Simulation summary

## isolated Nb adatom at the B-type step (triangular microfacet) on Cu(111)
transition-state theory on r2SCAN+rVV10 results
remark: this method missed its lab check on barriers; the adatom is metastable, as it's lower once it enters or rearranges the surface; functionals disagree on its spin
rate per path of hopping along the step's foot (25 °C): 1e+09 s⁻¹
rate per path of hopping along the step's foot (100 °C): 4.6e+09 s⁻¹
rate per path of hopping along the step's foot (250 °C): 2.6e+10 s⁻¹
rate per path of hopping along the step's foot (400 °C): 6.8e+10 s⁻¹

## amorphous indium gallium oxide with an atomic In:Ga ratio of 1:2, Ga atom (bonded to 5 O at 1.84 to 2.20 Å), no defects, quench #4
LAK on r2SCAN geometries results
remark: such values missed their lab check; a learned potential made the glass
quadrupole coupling C_Q of ⁷¹Ga: 18.0 MHz

## electrode half-reaction [WO2Cl(OH)(H2O)2] + H⁺ + e⁻ = [WOCl(OH)2(H2O)2] in water
ωB97M-V/C-PCM//B3LYP-D4 with no outer waters results
remark: the same calculation in ωB97M-V/SMD missed its lab check
standard reduction potential vs SHE: -0.18 V

## a Si dangling bond (backed by one Ge, one O and one Si) near the interface of HfO2/SiO2 on Si0.5Ge0.5(001) strained to Si, 0.7 Å into the Si0.5Ge0.5 from interface 1, the upper (001) face of Si0.5Ge0.5 against SiO2, total charge +1, reaction: Si-H + H on an anion → bare Si + H2
HSE06 hybrid DFT results
remark: one path at one site in one model; this method missed its lab check
energy of the initial state relative to the neutral dangling bond alone, H2 in the gas and a hole at the valence edge of Si0.5Ge0.5: 0.06 eV
energy of the transition state relative to the neutral dangling bond alone, H2 in the gas and a hole at the valence edge of Si0.5Ge0.5: 0.32 eV
energy of the final state relative to the neutral dangling bond alone, H2 in the gas and a hole at the valence edge of Si0.5Ge0.5: 0.10 eV

## antiferrodistortive TiSrO3, Pd(Ti), charge -1, spin 1/2, about C1 symmetry, nucleus: Sr with 12 O at 2.56 to 2.90 Å, 3.39 Å from the atom with the most spin
DD-PBE0 on HSE06 geometries results
remark: some of the distortion may be the host's own; the isotropic part lacks core polarization
isotropic ⁸⁷Sr hyperfine coupling a: 0.51 MHz
axial ⁸⁷Sr hyperfine coupling b (A∥ = a + 2b): -0.04 MHz

## HfF4(100), ligand transfer F* + AlH(CH3)2 → H* + AlF(CH3)2, which hands H to a top Hf atom (originally bonded to 6 F), 1.52 nm² cell
r2SCAN+rVV10 results
remark: not checked against measurements
adsorption energy before reaction (negative if bound): -1.92 eV
reaction energy (from the separated reactants to the separated products): 0.46 eV
reaction energy (from the separated reactants to the adsorbed products, before desorption): -1.65 eV
desorption energy of the gaseous product: 2.11 eV

## Mn6 cluster on defective freestanding 1L-MoS2, with 1 of every 16 top-face S atoms missing, most stable configuration found, no reaction with the surface
rev-vdW-DF2 results
remark: the same calculation in r2SCAN+rVV10 missed its lab check; each separated part has a vacancy of its own; rests on an intact structure that is metastable against reacting with the surface
energy to detach one atom as an isolated adatom: -1.01 eV
energy to split into adsorbed clusters of 3 and 3 atoms: 0.04 eV

## amorphous mixed oxide of indium, gallium and zinc in the atomic proportions 2:1:2, O atom (bonded to 3 In and 1 Zn; 3.64 Å from the defect) at an O vacancy holding two H (charge +2; as one H on metal and a hydroxyl; the missing O was bonded to 2 In and 1 Zn; nearest metals In at 1.8 Å, Zn at 2.5 Å, Zn at 2.7 Å, In at 2.8 Å and Zn at 3.2 Å)
LAK on r2SCAN geometries results
remark: such values missed their lab check; a learned potential made the glass; the structure isn't a minimum in HSE06; includes a lasting rearrangement of the glass
quadrupole coupling C_Q of ¹⁷O: 1.16 MHz